First-principles data

zinc-blende GaAs [F-43m], Cr on Ga's site, charge 0, spin 3/2, about C3v symmetry, nucleus: As with 4 Ga at 2.45 Å, 6.25 Å from the atom with the most spin, mean of 3 alike
functional: r2SCAN on HSE06 geometries
remark: the isotropic part lacks core polarization; in a test radical the isotropic part was over 25% off the all-electron value
Fermi contact hyperfine constant of ⁷⁵As: 8.49 MHz
⁷⁵As anisotropic HFCC (A∥ − A_iso)/2: -0.17 MHz